DFT results

LaAuPd2 (space group R3m), on the lattice of LaAuCu2 / PBEsol+DMFT / max. long-lived d moment (PM state): 0.023 μB / instantaneous d-shell moment (maximum over sites): 0.681 μB / quasiparticle mass enhancement factor m*/m_b: 1.016
Mn2InGa (space group P4/mmm), on the lattice of Ti2InGa / PBEsol+DMFT / max. long-lived d moment (PM state): 3.462 μB / instantaneous d-shell moment (maximum over sites): 3.623 μB
Cu2MnZrS4 (space group Fmm2) / PBEsol+DMFT / max. long-lived d moment (PM state): 4.678 μB / instantaneous d-shell moment (maximum over sites): 4.715 μB
YRuPO (space group P4/nmm) / PBEsol+DMFT / max. long-lived d moment (PM state): 0.062 μB / instantaneous d-shell moment (maximum over sites): 1.441 μB / quasiparticle mass enhancement factor m*/m_b: 1.085
Sr2TiNbO6 (space group I4/m) / PBEsol+DMFT / max. long-lived d moment (PM state): 0.137 μB / instantaneous d-shell moment (maximum over sites): 1.432 μB / quasiparticle mass enhancement factor m*/m_b: 1.230
full-Heusler MnRh2Ge / PBEsol+DMFT / max. long-lived d moment (PM state): 3.894 μB / instantaneous d-shell moment (maximum over sites): 3.999 μB
molybdenum dinitride (MoN2) (space group P63/mmc) / PBEsol+DMFT / max. long-lived d moment (PM state): 0.053 μB / instantaneous d-shell moment (maximum over sites): 1.666 μB
Mo3W (space group Pm-3n), on the lattice of Ta3W / PBEsol+DMFT / max. long-lived d moment (PM state): 0.074 μB / instantaneous d-shell moment (maximum over sites): 1.778 μB / quasiparticle mass enhancement factor m*/m_b: 1.091